At the DFT-PBEsol level, tetragonal Ni3Ag3Sn2 in P4mm shows a density of states within about 0.2 eV of the Fermi level of 0.590 states/eV per atom. At the DFT-r2SCAN level, cubic CmO2 in Fm-3m (under biaxial strain of -0.5% in the (111) plane) (remark: doubtful) shows a density of states within about 0.2 eV of the Fermi level of 0.591 states/eV per atom, a mean Fermi velocity of 2.010 10⁵ m/s and a spin polarisation near the Fermi level of 100 %. According to rVV10, 6R-tantalum diselenide (under 3 GPa) has a density of states within about 0.2 eV of the Fermi level of 0.627 states/eV per atom. At the DFT (LDA) level, Co3CuAl4 in P2/m shows a density of states within about 0.2 eV of the Fermi level of 0.537 states/eV per atom.